First-principles data

Ti2In [#139], Ag_In center, substitution level 1/9 by r2SCAN => density of states within about 0.4 eV of the Fermi level 0.853 states/eV per atom
Y3ZnN [Pnma] by r2SCAN (remark: doubtful: the average over energy may be far from the value at the Fermi level itself, and can even change the other way) => density of states within about 0.4 eV of the Fermi level 0.291 states/eV per atom
Zr5ZnSn3 [#193] by HSE06 => density of states within about 0.4 eV of the Fermi level 0.581 states/eV per atom
ZrNbO4 [#109] by MS1 => density of states within about 0.4 eV of the Fermi level 0.479 states/eV per atom
Pd2SeS3 [#4] by r2SCAN => density of states within about 0.4 eV of the Fermi level 0.126 states/eV per atom
Sc2Rh6B [Fm-3m], neutral Rh-on-Sc antisite, 36-atom cell by PBEsol => density of states within about 0.4 eV of the Fermi level 0.783 states/eV per atom
Sc2AuAg3 [#99], Mg_Sc center (next to 9 Ag and 1 Au), substitution level 1/8 by PBEsol => density of states within about 0.4 eV of the Fermi level 0.426 states/eV per atom
L12 Ni3Sn [#221] by r2SCAN+rVV10 => density of states within about 0.4 eV of the Fermi level 0.749 states/eV per atom
Mg10LaPd2 [#2], neutral v_Pd center, supercell size: 26 atoms by PBEsol (remark: doubtful: it relaxed to a cell whose proportions differ from the given one's by over 8%) => density of states within about 0.4 eV of the Fermi level 0.556 states/eV per atom
CaNi3Si2 [#191] by LDA => density of states within about 0.4 eV of the Fermi level 0.565 states/eV per atom
WIr2Rh [#38], neutral W_Rh center, supercell size: 32 atoms by r2SCAN+D3(BJ)-ATM => density of states within about 0.4 eV of the Fermi level 0.551 states/eV per atom
CaScPt2Ga2 [#164], neutral Pt_Ga center, supercell size: 36 atoms by r2SCAN+SOC => density of states within about 0.4 eV of the Fermi level 0.522 states/eV per atom
PtNi3Al4 [#139] by HSE12 => density of states within about 0.4 eV of the Fermi level 0.271 states/eV per atom
Ta3V3Rh2 [#155] by HSE06 (remark: doubtful: the average over energy may be far from the value at the Fermi level itself, and can even change the other way) => density of states within about 0.4 eV of the Fermi level 0.506 states/eV per atom
Ba3Ta2CrO9 [#164] by PBEsol => density of states within about 0.4 eV of the Fermi level 0.132 states/eV per atom, spin polarisation near the Fermi level -78.51 %, largest spin moment on one atom 2.049 μB
Ba3Au8Sn3 [#2], Al_Sn center (5-fold site), substitution level 1/6 by LDA => density of states within about 0.4 eV of the Fermi level 0.412 states/eV per atom
Sr2Zn4AlSn3 [#21], In_Zn center (site 2 of 3), substitution level 1/12 by vdW-DF => density of states within about 0.4 eV of the Fermi level 0.246 states/eV per atom
Ti2AlC MAX phase [#194], Sb_Al center, substitution level 1/8 by HSE06 => density of states within about 0.4 eV of the Fermi level 0.268 states/eV per atom
Nb2AsP [Cm], Hf substituting for Nb (site 3 of 6), 5.56% Hf by r2SCAN (remark: doubtful: the k-mesh, or the interpolation on it, may be too coarse) => density of states within about 0.4 eV of the Fermi level 0.314 states/eV per atom
SnSi3C [#12], neutral v_Si center (next to 1 C), supercell size: 30 atoms by vdW-DF3-opt2 => density of states within about 0.4 eV of the Fermi level 0.292 states/eV per atom
Ca3AuIn3Ge2 [#157] by AM05 => density of states within about 0.4 eV of the Fermi level 0.238 states/eV per atom
Ti2Ni [Fd-3m] by optPBE-vdW => density of states within about 0.4 eV of the Fermi level 1.531 states/eV per atom
Zr2TiMoC4 [#160], neutral C_i center, supercell size: 32 atoms by HSE06 => density of states within about 0.4 eV of the Fermi level 0.175 states/eV per atom
La4Pt [#87] by SOGGA => density of states within about 0.4 eV of the Fermi level 1.227 states/eV per atom